Simulation summary

| compound | space group | theory | result |
|---|---|---|---|
| NH4In2I3 | Cmm2 | r2SCAN+rVV10 | change of the mean refractive index with pressure 111.57 10⁻³ per GPa; largest stress-optic coefficient 126.71 per TPa; largest acousto-optic figure of merit for longitudinal sound 532.8 10⁻¹⁵ s³/kg; largest Brillouin figure n⁷p²/ρv 4545.4 10⁻⁹ m² s/kg |
| Cs2LiNbO4 | Cmc2_1 | DFT-r2SCAN | change of the mean refractive index with pressure 17.60 10⁻³ per GPa; largest stress-optic coefficient 10.92 per TPa; largest acousto-optic figure of merit for longitudinal sound 13.76 10⁻¹⁵ s³/kg; largest Brillouin figure n⁷p²/ρv 182.5 10⁻⁹ m² s/kg |
| Tl2Cr2O7 | C2/c | r2SCAN+rVV10 | change of the mean refractive index with pressure 60.99 10⁻³ per GPa; largest stress-optic coefficient 75.76 per TPa; largest acousto-optic figure of merit for longitudinal sound 304.65 10⁻¹⁵ s³/kg; largest Brillouin figure n⁷p²/ρv 2903 10⁻⁹ m² s/kg |
| SrHBr | P4/nmm | r2SCAN+rVV10 | change of the mean refractive index with pressure 13.32 10⁻³ per GPa; largest stress-optic coefficient 3.05 per TPa; largest acousto-optic figure of merit for longitudinal sound 9.98 10⁻¹⁵ s³/kg; largest Brillouin figure n⁷p²/ρv 156 10⁻⁹ m² s/kg |
| Rb2MgTe2 | Ibam | r2SCAN+rVV10 | change of the mean refractive index with pressure 20.19 10⁻³ per GPa; largest stress-optic coefficient 21.16 per TPa; largest acousto-optic figure of merit for longitudinal sound 13.07 10⁻¹⁵ s³/kg; largest Brillouin figure n⁷p²/ρv 200 10⁻⁹ m² s/kg |
| Sb2O2(CO3) | Pc | DFT-r2SCAN | change of the mean refractive index with pressure 19.73 10⁻³ per GPa; largest stress-optic coefficient 15.45 per TPa; largest acousto-optic figure of merit for longitudinal sound 24.05 10⁻¹⁵ s³/kg; largest Brillouin figure n⁷p²/ρv 605.2 10⁻⁹ m² s/kg |
| BeHI | Pna2_1 | DFT-r2SCAN | change of the mean refractive index with pressure 46.77 10⁻³ per GPa; largest stress-optic coefficient 15.46 per TPa; largest acousto-optic figure of merit for longitudinal sound 51.67 10⁻¹⁵ s³/kg; largest Brillouin figure n⁷p²/ρv 745.8 10⁻⁹ m² s/kg |
| KSbS2 | C2/c | r2SCAN+rVV10 | change of the mean refractive index with pressure 71.10 10⁻³ per GPa; largest acousto-optic figure of merit for longitudinal sound 249.61 10⁻¹⁵ s³/kg; largest Brillouin figure n⁷p²/ρv 3456 10⁻⁹ m² s/kg |